Simulation summary

| crystal | symmetry | system | method | total magnetization of the cell [μB] | highest spin magnetic moment among all atomic sites [μB] |
|---|---|---|---|---|---|
| trigonal ordered W0.5Mo0.5Se0.5Te1.5 | P3m1 | neutral Se_Mo, supercell of 24 atoms | PBE | 0.000 | 0.000 |